Simulation summary

NaSnAs [P63mc] by PBEsol, fully quasi-harmonic => PBEsol orientation-averaged coefficient of linear thermal expansion α at 300 K in the full quasiharmonic approximation 21.3 ppm/K
Tm4RuHg2Tl [P4/mmm] by PBEsol => PBEsol orientation-averaged coefficient of linear thermal expansion α at 300 K in the full quasiharmonic approximation 15.9 ppm/K, fraction of the positive contribution to thermal expansion canceled by modes with negative Grüneisen parameters at 300 K (PBEsol) 0.0 %
ThAlGeSi [Cmcm] by PBEsol, fully quasi-harmonic => PBEsol orientation-averaged coefficient of linear thermal expansion α at 300 K in the full quasiharmonic approximation 16.5 ppm/K
In4Sb3Te [P-43m] by PBEsol => PBEsol orientation-averaged coefficient of linear thermal expansion α at 300 K in the full quasiharmonic approximation 1.6 ppm/K, PBEsol percentage of the other modes' thermal expansion cancelled at 300 K by phonons that stiffen on expansion 84 %
LuFeB4 [Cmmm] by PBEsol => PBEsol orientation-averaged coefficient of linear thermal expansion α at 300 K in the full quasiharmonic approximation 6.1 ppm/K, fraction of the positive contribution to thermal expansion canceled by modes with negative Grüneisen parameters at 300 K (PBEsol) 0.0 %
Re3As7 [Im-3m] by PBEsol => PBEsol orientation-averaged coefficient of linear thermal expansion α at 300 K in the full quasiharmonic approximation 6.7 ppm/K, PBEsol percentage of the other modes' thermal expansion cancelled at 300 K by phonons that stiffen on expansion 0.0 %, mean linear CTE mismatch vs 8 × 10⁻⁶/K (300–1000 K, PBEsol) 1.1 ppm/K
LuCuAs2 [P4/nmm] by PBEsol => PBEsol orientation-averaged coefficient of linear thermal expansion α at 300 K in the full quasiharmonic approximation 15.3 ppm/K, PBEsol percentage of the other modes' thermal expansion cancelled at 300 K by phonons that stiffen on expansion 0.0 %
ordered Ba0.5Ca0.5 [Pm-3m] by PBEsol => PBEsol orientation-averaged coefficient of linear thermal expansion α at 300 K in the full quasiharmonic approximation 21.6 ppm/K, PBEsol percentage of the other modes' thermal expansion cancelled at 300 K by phonons that stiffen on expansion 0.0 %
LaFe4P12 [Im-3] by PBEsol => PBEsol orientation-averaged coefficient of linear thermal expansion α at 300 K in the full quasiharmonic approximation 7.2 ppm/K, PBEsol percentage of the other modes' thermal expansion cancelled at 300 K by phonons that stiffen on expansion 0.0 %
LiIr2Ge [Fm-3m] by PBEsol => PBEsol orientation-averaged coefficient of linear thermal expansion α at 300 K in the full quasiharmonic approximation 9.1 ppm/K, fraction of the positive contribution to thermal expansion canceled by modes with negative Grüneisen parameters at 300 K (PBEsol) 0.0 %
PrOs2B2 [Fddd] by PBEsol, fully quasi-harmonic => PBEsol orientation-averaged coefficient of linear thermal expansion α at 300 K in the full quasiharmonic approximation 4.1 ppm/K
CeRh4B4 [P42/nmc] by PBEsol => PBEsol orientation-averaged coefficient of linear thermal expansion α at 300 K in the full quasiharmonic approximation 7.9 ppm/K, fraction of the positive contribution to thermal expansion canceled by modes with negative Grüneisen parameters at 300 K (PBEsol) 0.0 %
NaHfZr2N4 [Cmmm] by PBEsol => PBEsol orientation-averaged coefficient of linear thermal expansion α at 300 K in the full quasiharmonic approximation 8.9 ppm/K, PBEsol percentage of the other modes' thermal expansion cancelled at 300 K by phonons that stiffen on expansion 0.0 %
CaPdTl [P-62m] by PBEsol, fully quasi-harmonic => PBEsol orientation-averaged coefficient of linear thermal expansion α at 300 K in the full quasiharmonic approximation 19.8 ppm/K
niobium diphosphide [C2/m] by PBEsol => PBEsol orientation-averaged coefficient of linear thermal expansion α at 300 K in the full quasiharmonic approximation 5.3 ppm/K, PBEsol percentage of the other modes' thermal expansion cancelled at 300 K by phonons that stiffen on expansion 1 %
NiIn2 [I4/mcm] by PBEsol => PBEsol orientation-averaged coefficient of linear thermal expansion α at 300 K in the full quasiharmonic approximation 20.4 ppm/K, PBEsol percentage of the other modes' thermal expansion cancelled at 300 K by phonons that stiffen on expansion 0.0 %
YbAg2Si2 [I4/mmm] by PBEsol, fully quasi-harmonic => PBEsol orientation-averaged coefficient of linear thermal expansion α at 300 K in the full quasiharmonic approximation 15.3 ppm/K
Hf3Zr3IrAl2 [P-62m] by PBEsol => PBEsol orientation-averaged coefficient of linear thermal expansion α at 300 K in the full quasiharmonic approximation 8.7 ppm/K, PBEsol percentage of the other modes' thermal expansion cancelled at 300 K by phonons that stiffen on expansion 0.0 %, PBEsol magnitude of the thermal pressure coefficient αK_T at T = 300 K 2.97 MPa/K
La2Rh3Si5 [Ibam] by PBEsol => PBEsol orientation-averaged coefficient of linear thermal expansion α at 300 K in the full quasiharmonic approximation 8.3 ppm/K, PBEsol percentage of the other modes' thermal expansion cancelled at 300 K by phonons that stiffen on expansion 6 %
HfZr2S [P-6m2] by PBEsol, fully quasi-harmonic => PBEsol orientation-averaged coefficient of linear thermal expansion α at 300 K in the full quasiharmonic approximation 8.9 ppm/K
Mg3Rh4As [Im-3m] by PBEsol => PBEsol orientation-averaged coefficient of linear thermal expansion α at 300 K in the full quasiharmonic approximation 14.5 ppm/K, PBEsol percentage of the other modes' thermal expansion cancelled at 300 K by phonons that stiffen on expansion 0.0 %